Calculated properties

free-standing rutile (P42/mnm) GeO2(110) slab with 6 cation layers, 2×1 surface cell, unpassivated surfaces, 2 Al_Ge and 1 V_O per 36 Å² supercell, dopants in the first (outermost) cation layer by PBEsol on r2SCAN+rVV10 geometries (remark: the same calculation in r2SCAN+rVV10 missed its lab check) => Al segregation energy with respect to the middle of the slab (negative values favor segregation) -0.427 eV per Al